Li4NiGa2(0001) (space group No. 166), non-spin-polarized by DFT-r2SCAN => specific surface energy 0.6 J/m²
Sn4Sb (space group C2/m), (510) surface by DFT-r2SCAN => specific surface energy 0.5 J/m²
Ca2H2Te(102) (space group No. 139) by DFT-r2SCAN => specific surface energy 0.5 J/m²
PbSe(001) (space group No. 141) by r2SCAN+rVV10 => specific surface energy 0.2 J/m²